{"compound": "WMnFe", "space_group": "Imma", "method": "DFT-r2SCAN", "enthalpy of formation [eV/atom]": 0.1}
{"compound": "Nb-Ru-Sn compound NbRu4Sn3", "space_group": "I4/mmm, #139", "method": "DFT-r2SCAN", "enthalpy of formation [eV/atom]": -0.2}